Computed values

HSE06@PBE run on Ga4C3 (#166) finished: computed largest Eg near the Fermi energy = 0.978 eV, computed highest occupied to lowest unoccupied eigenvalue gap = 0.978 eV
WC run on WTeMoO9 (#38) (remark: doubtful: it includes the strain energy of another functional's geometry) finished: formation enthalpy = -1.63 eV/atom
LAK run on NbSiC2 (R3m) finished: electronic density of states near the Fermi level (within about 0.4 eV) = 0.381 states/eV per atom
DFT (PBEsol) run on Mn2ZnAl (P4/mmm) finished: volume per atom = 12.8 Å3/atom
DFT (PBEsol) run on Sn2Ge3Se2TeS2 (#8) finished: mass density = 5.482 g/cc, mean nearest-neighbour (NN) spacing = 2.612 Å, lattice constant a = 20.88 Å, unit-cell edge length b = 4.034 Å, c-axis lattice parameter = 5.966 Å, conventional-cell β = 103.9 degrees
r2SCAN+rVV10+SOC run on Sn2CuAu (#164), (10-10) face, thickness t = 11.0 Å finished: WF = 4.55 eV
PET-MAD-S 1.6 (machine-learned potential) run on tetragonal PtS finished: formation enthalpy = -0.57 eV/atom; vs experimental value: formation enthalpy = -81.6 kJ/mol (cooperite)
DFT (PBE) run on Sn2ZnNi (#164), (10-10) face, thickness t = 7.2 Å finished: electronic density of states near the Fermi level (within about 0.2 eV) = 0.651 states/eV per atom